- ScBN$_{2}$ in Pmm2, lattice fixed to that of GaBN$_{2}$: r2SCAN+rVV10 mean nearest-neighbour (NN) spacing 1.521 Å, Sc-site bond length averaged over the 3 nearest neighbours 1.862 Å
- AlAg$_{6}$Sb in Pmm2, uniaxial ε_[010] = +2%, ε$_{⊥}$ = 0: DFT-PBE mean nearest-neighbour (NN) spacing 2.909 Å, minimum first-shell distance around Al 2.892 Å, maximum first-shell Al–neighbour separation r$_{max}$ 3.080 Å
- In (indium) in I4$_{1}$/amd: DFT (r2SCAN) mean nearest-neighbour (NN) spacing 3.077 Å, lattice parameter a 5.956 Å, c 3.097 Å, In-site bond length averaged over the 6 nearest neighbours 3.084 Å
- TaSi5C5Sn in P3, +3% uniaxial strain along [11-20], other dimensions held: DFT-PBE mean nearest-neighbour (NN) spacing 2.013 Å, minimum first-shell distance around Ta 2.516 Å, maximum first-shell Ta–neighbour separation r$_{max}$ 2.623 Å